Computed values

Zr5YP6 [C2/m] by r2SCAN -> elastic stiffness C11 232 GPa, elastic stiffness C12 68.2 GPa, elastic stiffness C13 96.6 GPa, elastic stiffness C22 234 GPa, elastic stiffness C23 96.3 GPa, elastic stiffness C33 204 GPa
Y5SbTe5 [C2/m] by r2SCAN+rVV10 -> elastic stiffness C44 21.2 GPa, elastic stiffness C55 45.5 GPa, elastic stiffness C66 21.5 GPa, elastic stiffness C15 -17.0 GPa, elastic stiffness C25 0.8 GPa, elastic stiffness C35 17.4 GPa
MgTi4S8 [C2/m] by r2SCAN -> elastic stiffness C44 23.5 GPa, elastic stiffness C55 23.1 GPa, elastic stiffness C66 58.0 GPa, elastic stiffness C15 2.0 GPa, elastic stiffness C25 -3.4 GPa, elastic stiffness C35 0.8 GPa
CaSiN2 [P21/c] by r2SCAN -> elastic stiffness C46 -13.3 GPa
Hf2ON2 [P21/m] by r2SCAN -> elastic stiffness C44 49.5 GPa, elastic stiffness C55 85.6 GPa, elastic stiffness C66 152 GPa, elastic stiffness C15 17.4 GPa, elastic stiffness C25 29.6 GPa, elastic stiffness C35 -11.3 GPa
Lu2BaS4 [Pnma] by r2SCAN -> elastic stiffness C44 44.8 GPa, elastic stiffness C55 34.0 GPa, elastic stiffness C66 38.4 GPa
TaSnS4 [C2/m] by r2SCAN+rVV10 -> elastic stiffness C46 -16.4 GPa
Mg6InGa6 [Immm] by r2SCAN -> elastic stiffness C44 17.0 GPa, elastic stiffness C55 15.7 GPa, elastic stiffness C66 11.3 GPa
Y3GeOS [P2_1/m] by r2SCAN -> elastic stiffness C46 2.3 GPa
Cu4LaSr [Pmmm] by r2SCAN -> elastic stiffness C11 70.5 GPa, elastic stiffness C12 44.9 GPa, elastic stiffness C13 42.9 GPa, elastic stiffness C22 94.2 GPa, elastic stiffness C23 62.1 GPa, elastic stiffness C33 94.7 GPa
C4H10ClNO3 [P2_1] by r2SCAN+rVV10 -> elastic stiffness C44 4.0 GPa, elastic stiffness C55 2.1 GPa, elastic stiffness C66 7.9 GPa, elastic stiffness C15 1.9 GPa, elastic stiffness C25 1.0 GPa, elastic stiffness C35 2.5 GPa
Tl4S3 [P2_1/c] by r2SCAN+rVV10 -> elastic stiffness C11 32.2 GPa, elastic stiffness C12 21.7 GPa, elastic stiffness C13 21.5 GPa, elastic stiffness C22 55.3 GPa, elastic stiffness C23 16.2 GPa, elastic stiffness C33 51.0 GPa